* SrCu2O4 (space group I41/a), (110) surface, ending in half a plane of Sr over O, from the bulk band edges: r²SCAN electron affinity 4.47 eV
* BaIr2Si9 (space group C2/c), (001) facet, Si termination above 2 Si, from the bulk band edges: HSE electron affinity 3.77 eV
* Ba2Re6S11 (space group R-3c), (01-12) facet, half a layer of S termination above BaS, from the bulk band edges: r²SCAN electron affinity 2.94 eV
* AgGaTe3Zn (space group Cm), (010) facet, AgGaTe3Zn termination above AgGaTe3Zn, from the bulk band edges: r²SCAN+rVV10 electron affinity 4.34 eV
* Hf2Ru3Sb2 (space group R3m), (01-15) surface, ending in Hf over Ru and Sb, from the bulk band edges: HSE electron affinity 2.38 eV
* SrCa(O2)2 (space group C2), (100) surface, ending in half a plane of O over O, from the bulk band edges: HSE electron affinity 1.63 eV
* AlCa3N3 (space group P21/c), (001) facet, Ca termination above N, from the bulk band edges: r²SCAN electron affinity -0.35 eV
* NPr3S3 (space group Pnma), (101) facet, half a layer of S termination above half a layer of S and Pr, from the bulk band edges: HSE (remark: 4f levels left out) electron affinity 3.60 eV
* Mg5TeSe4 (space group I-4m2), (001) surface, ending in half a plane of Mg over Te, from the bulk band edges: HSE electron affinity 2.61 eV
* M'-O4TaY, (010) facet, 2 O termination above Y, from the bulk band edges: r²SCAN electron affinity 3.30 eV
* ZnInGaSe4 (space group I-4), (001) surface, ending in half a plane of In over 2 Se, from the bulk band edges: r²SCAN+rVV10 electron affinity 4.02 eV
* vivianite (Fe3(PO4)2·8H2O), (22-1) facet, 2 H (out of FePOH2) termination above H, O2H (out of O3H2), O (out of OH), H (out of OH), OH (out of O3H2), FePO (out of FePOH2) and OH2, from the bulk band edges: r²SCAN+U+rVV10 electron affinity 1.36 eV
* CuIrS4Sn (space group Imma), (100) facet, half a layer of Sn termination above S, from the bulk band edges: r²SCAN electron affinity 4.30 eV
* Cu2In2SeS3 (space group C2), (001) surface, ending in S over In, from the bulk band edges: HSE electron affinity 4.79 eV
* O4Se4TiY4 (space group C2/m), (001) facet, O termination above 2 Y, from the bulk band edges: r²SCAN electron affinity 4.24 eV
* F3FeK2O4S (space group Pbcn), (100) facet, K termination above F, from the bulk band edges: HSE electron affinity 2.91 eV
* Ba2Mg2P3 (space group C2/m), (100) facet, Ba termination above P, from the bulk band edges: r²SCAN+rVV10 electron affinity 1.35 eV
* Bi2C3O9 (space group I213), (110) facet, half a layer of CO termination above O, from the bulk band edges: HSE electron affinity 2.53 eV
* Ag2BGaSe4 (space group I-4), (110) facet, Se termination above AgB, from the bulk band edges: HSE electron affinity 4.11 eV
* C2CuF6O6S2 (space group P-1), (100) facet, CS termination above OF, from the bulk band edges: HSE electron affinity 4.25 eV
* PBr7 (space group Pnma), (011) surface, ending in Br over 2 Br, from the bulk band edges: r²SCAN+rVV10 electron affinity 5.15 eV
* O4TaV (space group P21/c), (11-1) facet, O termination above TaVO2, from the bulk band edges: r²SCAN+U electron affinity 5.03 eV
* Ba3BiRu2O9 (space group C2/c), (130) surface, ending in half a plane of O over Ba3BiRu2O3, from the bulk band edges: r²SCAN electron affinity 3.74 eV
* α-B (space group R-3m), (10-14) facet, B termination above B, from the bulk band edges: r²SCAN electron affinity 3.74 eV
* P2SrZn2 (space group P-3m1), (0001) facet, Zn termination above P, from the bulk band edges: r²SCAN electron affinity 3.56 eV
* GeKLi3O4 (space group P-1), (111) facet, 2 Li termination above Li, from the bulk band edges: r²SCAN electron affinity -0.09 eV
* BaBi2LaS6 (space group P21/c), (010) facet, 2 S termination above LaBi, from the bulk band edges: HSE electron affinity 3.94 eV
* xenotime O4PY, (100) facet, O termination above YPO2, from the bulk band edges: r²SCAN electron affinity 1.35 eV
* K6Co2O5 (space group P42/mnm), (110) surface, ending in K over CoO2, from the bulk band edges: r²SCAN+U (remark: The ionisation energy lies outside the usual range, so it may be wrong) electron affinity -0.34 eV
* F6SnZr (space group P2/c), (001) facet, F termination above F and F, from the bulk band edges: r²SCAN+rVV10 electron affinity 3.68 eV
* Ba6Mg7F26 (space group Immm), (011) surface, ending in Ba (out of BaF2) over 2 F, from the bulk band edges: r²SCAN electron affinity -0.20 eV
* ScPS4 (space group P-1), (010) surface, ending in S over S and P, from the bulk band edges: r²SCAN+rVV10 electron affinity 4.78 eV